First-principles data

MS1 predicts that silver substituting for manganese (AgMn) in MnBi<sub>2</sub>S<sub>4</sub> (I4<sub>1</sub>/amd) (1/4 substitution) has a computed widest DOS gap near the Fermi level E<sub>F</sub> of 1.137 eV and a computed E<sub>LUMO</sub> − E<sub>HOMO</sub> of 0.000 eV.

mBEEF predicts that TaSb (P2<sub>1</sub>3) has a volume per atom of 19.2 Å³ per atom.

r²SCAN predicts that Ca<sub>2</sub>La<sub>2</sub>Ru (P2/m) has a lattice constant a of 5.454 angstrom, a b of 5.450 angstrom and a lattice parameter c of 5.996 angstrom.

PBEsol gives Si<sub>2</sub>C (disilicon carbide) (I-4m2) a volume per atom of 12.9 Å³ per atom.

PBEsol+DMFT predicts that Ni substituting for Cu in Rh2CuSi (Fm-3m) (1 in 8) has a largest persistent d-electron local moment in the paramagnet of 0.587 Bohr magnetons and an instantaneous d-shell moment (maximum over sites) of 1.161 Bohr magnetons.

r2SCAN+rVV10 gives a (11-20) slab of NiPtBi<sub>2</sub> (P-3m1) (slab thickness = 4.3 Å) a density of states N(E) averaged over approximately E<sub>F</sub> ± 0.2 eV of 0.489 states/eV per atom.

HSEsol predicts that a (001) slab of KSmF<sub>4</sub> (Pnma) (slab thickness = 7.7 Å) has a magnetization M of 0.83 μB per atom.

HSE06 predicts that a (001) slab of HfPtGe (Pnma) (slab thickness = 19.1 Å) has a computed energy band gap of 0.00 eV.

r²SCAN predicts that a (100) slab of Ni<sub>3</sub>Si (trinickel silicide) (I4/mmm) (slab thickness = 5.2 Å) has an average nearest-neighbor distance ⟨d<sub>NN</sub>⟩ of 2.360 angstrom, a film thickness (nucleus to nucleus) of 3.661 angstrom and a closest atom–atom distance of 2.329 angstrom.

r²SCAN predicts that Sr<sub>2</sub>Ca<sub>2</sub>SiGe<sub>3</sub>N<sub>4</sub> (Pm) has a formation energy per atom of -0.77 eV atom⁻¹.

r²SCAN predicts that NiPt<sub>3</sub>S<sub>4</sub> (Fmmm) has an average distance from Ni to its 4 nearest neighbors of 2.218 angstrom.

HSE06 predicts that a (110) film of CrIr4 (about 8 Å thick ({210} on the underlying cubic axes)) has a magnetization M of 0.65 μB per atom.

r²SCAN predicts that a neutral vacancy on the vanadium sublattice (v<sub>V</sub>) (next to 2 Rh and 6 V) in V<sub>7</sub>Rh (Im-3m) (32 atoms per supercell) has a density of states N(E) averaged over approximately E<sub>F</sub> ± 0.4 eV of 1.190 states/eV per atom.

HSE06 gives a (10-11) slab of Y<sub>4</sub>SeS<sub>2</sub> (R-3m) (slab thickness = 16.6 Å) an E<sub>vac</sub> − E<sub>F</sub> of 3.45 eV.

HISS predicts that CuCoCr<sub>4</sub>S<sub>8</sub> (F-43m) has a highest spin magnetic moment among all atomic sites of 3.026 Bohr magnetons.

r²SCAN predicts that a (110) slab of TaMoNiAl (F-43m) (slab thickness = 6.5 Å) has a density of states N(E) averaged over approximately E<sub>F</sub> ± 0.2 eV of 0.969 states/eV per atom.

HSE06 predicts that a neutral vacancy on the indium sublattice (VIn) in Sc<sub>2</sub>InGaN<sub>4</sub> (Pmmm) (32 atoms per supercell) (remark: doubtful: a missing or small moment may come from starting with too little spin, or none) has a computed widest DOS gap near the Fermi level E<sub>F</sub> of 1.228 eV and a computed E<sub>LUMO</sub> − E<sub>HOMO</sub> of 0.000 eV.

r2SCAN+SOC gives cadmium substituting for magnesium (CdMg) in Mg<sub>2</sub>TaPd<sub>9</sub> (P4/mmm) (1/8 substitution) a density of states N(E) averaged over approximately E<sub>F</sub> ± 0.4 eV of 0.651 states/eV per atom.

PBEsol gives silicon substituting for germanium (SiGe) in Zr<sub>3</sub>CuAl<sub>3</sub>Ge<sub>2</sub> (P-62m) (1/6 substitution) a substitution energy E<sub>sub</sub> of -0.17 eV.

PBEsol predicts that Zr<sub>2</sub>TiVC<sub>4</sub> (R3m) has a B<sub>0</sub> of 258 GPa.

r²SCAN predicts that Ca<sub>2</sub>Zn<sub>7</sub>Cu<sub>5</sub>Ge<sub>4</sub> (Fmm2) has a mass density of 6.666 g/cc, an average nearest-neighbor distance ⟨d<sub>NN</sub>⟩ of 2.584 angstrom, a lattice constant a of 8.066 angstrom, a b of 8.087 angstrom, a lattice parameter c of 17.51 angstrom and an average distance from Cu to its 6 nearest neighbors of 2.549 angstrom.

MVS predicts that CuTa<sub>2</sub>O<sub>6</sub> (copper(II) tantalate) (P-1) has a magnetization M of 0.11 μB per atom.

PET-OMat-S+D3(BJ) (machine-learned potential) gives Al<sub>2</sub>Ga<sub>2</sub>Se<sub>4</sub>TeS (P1) a G<sub>VRH</sub> of 18.59 GPa, a Hill Young's modulus E<sub>H</sub> of 45.64 GPa, an ω<sub>max</sub>(Γ) of the simulation cell of 460.2 cm⁻¹, an excess enthalpy over a mechanical mixture of Pmm2 Ga<sub>4</sub>Se<sub>4</sub>TeS and Pmm2 Al<sub>4</sub>Se<sub>4</sub>TeS of 1.217 meV atom⁻¹, a Hill-averaged Poisson ratio of 0.228 and a longitudinal sound velocity v<sub>l</sub> (polycrystalline) of 3.598 km/s.

PBEsol gives a neutral hydrogen interstitial (H<sub>i</sub>) in ScCu<sub>3</sub>Ga<sub>2</sub> (P6<sub>3</sub>/mmc) (pure-element reservoirs, 36-atom supercell) a defect formation energy of -0.29 eV.

optB88-vdW gives a slab model of the (110) surface of CsH<sub>2</sub>N (thickness ≈ 10 Å, indices referred to the ordered cell, Li substituted for the outermost H) an ionization potential (IP) of 1.06 eV.

HSE06 predicts that a (110) slab of AgCu (P4/mmm) (slab thickness = 4.1 Å) (remark: doubtful) has an E<sub>vac</sub> − E<sub>F</sub> of 4.37 eV.

PBEsol gives Hf5Ga (Cmmm) a volume per atom of 20.1 Å³ per atom.

HSE06 gives gold substituting for platinum (AuPt) in Y<sub>2</sub>Pt (Pnma) (1/8 substitution) a density of states N(E) averaged over approximately E<sub>F</sub> ± 0.4 eV of 0.753 states/eV per atom.

rev-vdW-DF2 gives Nb<sub>2</sub>TeSe<sub>5</sub> (Pm) a formation energy per atom of -0.61 eV atom⁻¹.

rMS-RPBEl predicts that a neutral vacancy on the nitrogen sublattice (VN) in Ti<sub>6</sub>NO (R-3) (pure-element reservoirs, 32-atom supercell) (remark: doubtful: it includes the strain energy of another functional's geometry) has a defect formation energy of 3.53 eV.

r²SCAN gives a (100) slab of Ti<sub>2</sub>MoGa<sub>2</sub> (P4/mbm) (slab thickness = 13.5 Å) a surface energy γ of 2.42 J/m^2.

PBEsol gives a (10-10) slab of Mn<sub>2</sub>Ga<sub>2</sub>Ge (P-3m1) (slab thickness = 10.6 Å) an E<sub>vac</sub> − E<sub>F</sub> of 4.46 eV.